Crystal, Symmetry, System, Theory, Remark, Result
TaB2, P6/mmm, "O migration by the interstitial mechanism, in the fastest direction, within the (001) plane, under 1 bar of O2, as if the solution stayed dilute and no compound formed", r2SCAN + harmonic transition-state theory, "not checked against measurements; the real crystal is probably full of vacancies, unlike this ideal one; a lower path may have been missed", common logarithm of the permeability coefficient in atoms per metre per second at 100 °C -15.7; common logarithm of the permeability coefficient in atoms per metre per second at 400 °C -1.0; common logarithm of the permeability coefficient in atoms per metre per second at 800 °C 5.9
"initially bare bixbyite Y2O3(111), after replacing 6.2 O per nm² by S", -, "reaction O(surface) + 1/2 S2(g) → S(surface) + 1/2 O2(g), 1.94 nm² cell", HSE06//r2SCAN+rVV10, "not checked against measurements; a rebuilt layer, which a real surface needn't reach", mean reaction energy between zero coverage and this coverage 1.69 eV
hydroxylated wurtzite ZnO(0001) bearing 5.6 bridging OH groups per nm², -, "reaction O-H* + SiCl4 → O-SiCl3* + HCl (first ligand exchange), lateral cell size 1.08 nm²", r2SCAN+rVV10, the polar slab has an unscreened field; the saddle covers only part of the step, zero-point correction to the barrier height measured from the adsorbed reactants -0.01 eV; ΔZPE‡ relative to the separated reactants 0.05 eV
P42/nmc tetragonal ZrO2 containing 3.12% aluminum and 3.12% vanadium on the metal sites, -, "zero external stress, random alloy modelled by one Zr30AlVO64 SQS", DFT-HSE06, the same calculation in r2SCAN+rVV10 missed its lab check, "ε_r^S (static, mean) 47.8; lowest eigenvalue of the clamped static dielectric tensor 19.9; ε_2^S (static, ε_1^S ≤ ε_2^S ≤ ε_3^S, principal values) 56.8; ε_max^S (static, largest principal value) 66.6"
amorphous In-Ga-Zn oxide (In:Ga:Zn = 1:4:1), -, "O atom (neighbours Ga at 1.85 Å (which has 4 O), Ga at 1.87 Å (4 O), Ga at 1.91 Å (5 O); 2.41 Å from the defect) at an O vacancy (charge +2; the missing O was bonded to 1 In and 3 Ga; nearest metals Ga at 2.1 Å, Ga at 2.2 Å, Ga at 2.3 Å, In at 2.5 Å and Ga at 3.1 Å), 1 eV broadening, energy scale calibrated to ZnO's measured peak", r2SCAN with half a core hole, not checked against measurements; a learned potential made the glass; includes a lasting rearrangement of the glass, "O K-edge XANES peak height (absolute cross section, peak 1 of 2) 1.04 Mb; peak absorption cross section at the oxygen K edge (2nd peak out of 2) 1.16 Mb"
beta-silicon carbide, -, "Sc atom occupying a Si lattice site (Sc_Si), 3C polytype, charge 0, spin 1/2, about C3v symmetry, nucleus: C with 3 Si at 1.87 Å and 1 Sc at 2.17 Å, with the most spin", r2SCAN on HSE06 geometries, -, spin density integrated over the atom's Voronoi cell 0.533 electrons
"amorphous mixed oxide of indium, gallium and zinc in the atomic proportions 2:1:1", -, "O atom (bonded to 3 In and 1 Zn; 3.08 Å from the defect) at interstitial H (charge -1; as H on metal; nearest metals In at 1.8 Å, In at 2.7 Å, Zn at 2.8 Å, Zn at 2.9 Å and Zn at 3.5 Å)", HSE06 on r2SCAN geometries, such values missed their lab check; a learned potential made the glass; usually not the lowest form at this charge, nuclear quadrupole coupling constant C_Q of ¹⁷O -1.48 MHz
HfN, Fm-3m, "free-standing 1.12 nm thick (110) film, 7 atomic layers", RPBE on rescaled r2SCAN geometries, this method missed its lab check on elements' work functions, work function 3.68 eV
second intermediate in the aqueous cleavage of the Ge-Ge bond of Ge(OH)F2-GeH3 (a cluster model of germanium) by HF2⁻, -, "3 further explicit waters, etchant at 1 mol/L, associative path; at this point: adduct", B3LYP-D4/C-PCM, -, d(Ge–Ge) for the bond to the leaving group 2.452 Å
"TiO2:Y,Cl (rutile, 1 Y_Ti + 1 Cl_O in 16 f.u.)", -, "most stable arrangement identified, unstressed, Cm (No. 8), ideal rutile frame with a ≤ b, mechanically clamped monodomain at 0 K", DFT (LDA), "the same calculation in r2SCAN+rVV10 missed its lab check; the rutile cell can't hold a distortion that may lower it; a very soft mode makes the permittivity uncertain along one axis; the cell is polar, so this may be a frozen ferroelectric's response; its symmetry isn't settled; undoped rutile TiO2 comes out much too soft", lowest principal static k-value 31.9; middle eigenvalue of the static dielectric tensor 135; lower bound on the highest principal static permittivity 210
tetragonal (P42/nmc) Hf0.5Zr0.5O2 with N on 3.12% of the anion sites and compensating vacancies on 1.56% of the O sites, -, "clamped to the polar phase's (111) plane at 0% biaxial strain, in its own lowest orientation, one quasi-random Hf16Zr16O61N2 cell", DFT-r2SCAN, "the same calculation in r2SCAN+rVV10 missed its lab check; the tetragonal cell is distorted, and is tetragonal only on average; linear only in small fields", "ε_r^S (static, mean) 51.4; out-of-plane static permittivity at fixed strain, fourfold axis about 55° from the film normal 43.4; lowest eigenvalue of the clamped static dielectric tensor 19.9; ε_2^S (static, ε_1^S ≤ ε_2^S ≤ ε_3^S, principal values) 45.5; ε_max^S (static, largest principal value) 89.0"
O vacancy near the polar 4H-SiC/SiO2 interfaces (model 3), -, "1.9 Å into the amorphous SiO2 from interface 1, the Si face, (0001), of 4H-SiC against SiO2, total charge 0, reaction: Si-Si + H2 → Si-H + H-Si", HSE06 + transition-state theory with a kT/h prefactor, one path at one site in one model; the reactants have a lower arrangement; not checked against measurements, "common logarithm of the forward rate coefficient in s⁻¹, with zero-point correction, at 125 °C -10.2; common logarithm of the forward rate coefficient in s⁻¹, with zero-point correction, at 400 °C -0.5"
gas-phase reaction HfEt(OMe)3 → HfH(OMe)3 + C2H4, -, -, transition-state theory on PBE0-D3(BJ), not checked against measurements, log10 of the high-pressure-limit rate constant in s⁻¹ at 300 °C -1.3; log10 of the high-pressure-limit rate constant in s⁻¹ at 400 °C 0.8
gas-phase dissociation CrO2(OEt)2 → CrO2(OEt) + OEt, -, -, PBE0-D3(BJ)//ωB97X-D3(BJ), not checked against measurements; the double hybrid and the other functionals disagree; a structure keeps a stray imaginary mode, 0 K bond dissociation energy 2.83 eV
"the aqueous conversion of [Zr(H3SiO4)(OH)2(H2O)3]⁺ (distorted octahedral, singlet, ligand bound by 1 O, protonated at O ×3) to [Zr(H3SiO4)(OH)2(H2O)4]⁺ (pentagonal bipyramidal, singlet, ligand bound by 1 O, protonated at O ×3)", -, "balanced by liquid water; ligand, in any protonation state: silicate", r2SCAN-D4/SMD//B3LYP-D4 with no outer waters, not checked against measurements, ΔG° at 25 °C 32.0 kJ mol⁻¹
theta-aluminum oxide, -, "Mg-H pair (Mg_Al–H_i), charge -1, spin 1/2, on the Al site with 6 O at a mean 1.93 Å, about C1 symmetry, nucleus: Mg with 6 O at 1.97 to 2.12 Å, part of the defect, 2.52 Å from the atom with the most spin", DD-PBE0 on HSE06 geometries, this charge is never the stable one, C_Q(²⁵Mg) 5.54 MHz; spin density integrated over the atom's Voronoi cell -0.002 electrons
amorphous Si:H at 10 at.% H concentration (cell composition H12Si108), -, "reaction Si-Si + HBr → Si-Br + H-Si of one molecule with one Si-Si bond, for a typical Si–Si bond of 2.31 Å, with 4 Si neighbors on the attacked atom and 4 on the leaving atom, whose other bonds make angles of 100°, 103° and 109° with this bond", PBE0-D3(BJ) on r2SCAN+rVV10 geometries, the same calculation in r2SCAN+rVV10 missed its lab check on reaction energies; a learned potential made the glass; other bonds change too; some cells of the glass have a lower form; the molecule splits at another bond first; the attacked bond doesn't fully break, product-state energy with the free molecule plus empty glass as the zero of energy (negative = more stable) 1.75 eV
MoSi2, I4/mmm, "free-standing 1.17 nm thick (001) film, 9 atomic layers, both faces Si-terminated and cut 1.29 Å above the next Mo layer, with 9.7 N atoms/nm² adsorbed in an ordered layer on the top face", RPBE on rescaled r2SCAN geometries, this method missed its lab check on elements' work functions, "electron work function W, mean of the top and bottom sides 4.49 eV"
the reactant complex of the gas-phase abstraction Mo((CH3)3CN)2Cl2 + H → Mo(CH3C(CH2)(CH3)N)((CH3)3CN)Cl2 + H2, -, doublet, ωB97M-V//ωB97X-D3(BJ), not checked against measurements, ΔH_298 with respect to the isolated reactants 2.2 kJ mol⁻¹
an N vacancy with added 2 H near the interface of Al2O3 on Al0.25Ga0.75N(0001), -, "1.5 Å into the Al0.25Ga0.75N from interface 1, the Ga face, (0001), of Al0.25Ga0.75N against Al2O3", DFT-HSE06, one site in one model; this method missed its lab check, "isotropic part of the 69Ga hyperfine tensor at the atom with the largest spin, charge state -2 1492.9 MHz"
"OH-terminated m-HfO2(-111) (terminal OH: 2.3 nm⁻², bridging OH: 2.3 nm⁻²)", -, "C atom (in C8H20N2OTa; bonded to 3 H and C; C-C 1.52 Å; one of 2 alike) of the adsorbed product of the step O-Ta(NtBu)(NEt2)2* + H2O → O-Ta(NtBu)(NEt2)(OH)* + HNEt2 (earlier: Ta(NtBu)(NEt2)3 binds at O-H and loses NEt2 as HNEt2), coverage 0.76 × 10¹⁴ cm⁻²", HSE06 ΔSCF on r2SCAN+rVV10 geometries, "its lab check passed, but had no case like this; the product may have lower forms", "C 1s core-level binding energy (CLBE, from the surface's pre-adsorption vacuum level, aligned to one measured peak) 290.26 eV"
aqueous speciation reaction [VO(OH)3] + C6H8O7 = [VO(C6H6O7)(OH)(H2O)] + H2O, -, "ligand, in any protonation state: citrate", ωB97M-V/SMD//B3LYP-D4 with 12 explicit outer waters, "not checked against measurements, and ωB97M-V/SMD's mean absolute error on binding constants is 2.5 log units", "log10 equilibrium constant (25 °C) 4.4; standard free energy of reaction (ΔG°_r, 25 °C) -25.3 kJ mol⁻¹"
amorphous silicon oxyfluoride (SiOF) whose F atomic fraction is 7% (represented by Si36F8O68), -, "reaction Si-F + H2S → Si-SH + HF of one molecule with one Si-F bond, at one 1.58 Å bond picked as typical, with the attacked Si bonded to F at 1.58, O at 1.60, O at 1.60 and O at 1.62 Å, and the leaving F to 1 Si, before the molecule comes", r2SCAN+rVV10, the glass is a bond-switching model, net Bader charge of the silicon atom under attack 3.28 e; Bader charge q(F) of the leaving atom -0.84 e
gas-phase ion-pair formation e⁻ + Nb(SiMe3)Cl4 → Nb(SiMe3)Cl3⁺ + Cl⁻ + e⁻, -, -, r2SCAN-D4//ωB97X-D3(BJ), not checked against measurements; a ground state's spin is unsure, thermodynamic energy threshold E_thr at 0 K 6.95 eV
"InSb:Si (F-43m, N_Si = 4.5×10²⁰ cm⁻³, 3.12% of In sites)", -, "neutral dopants in a periodic supercell, lattice constants fixed at the undoped r2SCAN+rVV10 values, without SOC", TASK on r2SCAN geometries, not checked against measurements, "scattering potential of the dopant for conduction electrons (product of cell volume and r.m.s. matrix element, wave vector change 0.83 Å⁻¹, 0.74 eV from the band edge) 240 eV Å³"
"amorphous mixed oxide of indium, gallium and zinc in the atomic proportions 2:3:1", -, "In atom (with a share of the trapped electrons; neighbours O at 2.14, 2.15 and 2.17 Å; nearest metal Ga at 2.69 Å; 1.69 Å from the defect) at an O vacancy (charge 0; the missing O was bonded to 1 In and 2 Ga; nearest metals Ga at 1.6 Å, In at 1.7 Å, Ga at 2.8 Å, Ga at 3.2 Å and Ga at 3.6 Å)", LAK on r2SCAN geometries, "such values missed their lab check, which had only other elements; a learned potential made the glass; includes a lasting rearrangement of the glass", ¹¹⁵In quadrupolar coupling constant C_Q -341 MHz; EFG asymmetry parameter η 0.22
Ga-Zn-O in the amorphous phase (Ga:Zn at. ratio 5:1), -, "O atom (of a hydroxyl; neighbours Ga at 1.86 Å (which has 5 O), Ga at 1.94 Å (5 O); H at 0.997 Å; 1.0 Å from the defect) at interstitial H (charge +1; as a hydroxyl; nearest metals Ga at 2.3 Å, Ga at 2.3 Å, Ga at 2.5 Å, Ga at 3.3 Å and Ga at 3.3 Å)", LAK ΔSCF on r2SCAN geometries, "a learned potential made the glass; without the cell's charged background, about 0.2 eV higher per unit of positive charge", O 1s binding energy relative to the average for oxygen in the defect-free film 1.23 eV
Al6Re, Cmcm, 0.2 at.% excess Al, PBEsol + dilute-defect thermodynamics, the same calculation in r2SCAN missed its lab check on diffusion in compounds, "effective activation energy of Al vacancy diffusion along the c axis at 300 °C (formation + migration) 1.86 eV; c-axis effective activation energy for diffusion mediated by Al interstitials at 300 °C, E_f + E_m 1.57 eV"
single Al adatom on Al(111) with a 3:1 Al:Cu mixed surface layer, -, -, transition-state theory on r2SCAN+rVV10, "not checked against measurements; the added element's arrangement is assumed; the prefactor is assumed, and may be tenfold off", single-path rate of place exchange between adatom and surface atom at 25 °C 640000 s⁻¹; single-path rate of place exchange between adatom and surface atom at 100 °C 1.7e+07 s⁻¹; single-path rate of place exchange between adatom and surface atom at 250 °C 6.8e+08 s⁻¹; single-path rate of place exchange between adatom and surface atom at 400 °C 5.3e+09 s⁻¹
(110)-oriented ZnF2 surface, -, "reaction Zn(tfac)2* → Zn vacancy + Zn(tfac)2(g) (tfac = trifluoroacetylacetonate) at a top Zn atom (originally bonded to 5 F), A = 1.65 nm² per surface cell", HSE06-D3(BJ)//r2SCAN+rVV10, not checked against measurements; a state may be metastable, E_des of the etch product 2.25 eV
single Os atom adsorbed on clean MgO(100), -, -, HSE06+D3(BJ)//r2SCAN+rVV10, the same calculation in r2SCAN+rVV10 missed its lab check on metal adatoms; functionals disagree on its spin, adsorption energy referenced to the isolated gas-phase atom (negative if bound) -1.841 eV
alpha-gallium(III) nitride, -, "Au atom occupying a Ga lattice site (Au_Ga), charge 0, spin 1, about Cs symmetry, nucleus: Ga with 4 N at 1.93 to 1.95 Å, 3.32 Å from the atom with the most spin, mean of 2 alike", DFT-HSE06, the ground state is unsure; the isotropic part lacks core polarization, ⁶⁹Ga A-tensor eigenvalue of least magnitude -28.7 MHz; ⁶⁹Ga A-tensor eigenvalue of intermediate magnitude -29.4 MHz; ⁶⁹Ga A-tensor eigenvalue of largest magnitude -30.7 MHz